Simulation summary

Q: What does HSE06 give for vanadium substituting for Hf in monoclinic HfO₂ (charge 0, spin 1/2, about C1 symmetry, nucleus: O with 1 V at 1.95 Å and 2 Hf at 2.05 to 2.06 Å, 1.95 Å from the atom with the most spin)?
A: The isotropic ¹⁷O hyperfine coupling a is 3.25 MHz, the axial ¹⁷O hyperfine coupling b (A∥ = a + 2b) is -3.45 MHz, the quadrupole coupling eQVzz/h of ¹⁷O is -2.58 MHz, the field-gradient asymmetry η is 0.69, the net spin on the atom (in its Voronoi cell) is -0.001 electrons and the net s spin on the atom (in its PAW sphere) is -0.001 electrons.

Q: What does HISS give for the F-Hf pair (FO–HfSi) in quartz (SiO₂) in P3₂21, no. 154 (total magnetic moment 0 μB for q = +1 and 1 μB for q = 0, metastable configuration at q = 0) (remark: it has rearranged away from the named sites; one charge is never the lowest (negative U); such values missed their lab check)?
A: The vertical emission energy if radiative (electron capture at charge +1) is 0.21 eV, the vertical photoionization energy (electron release from charge 0) is 4.04 eV, the vertical emission energy if radiative (hole capture at charge 0) is 4.94 eV and the vertical photoionization energy (hole release from charge +1) is 8.77 eV.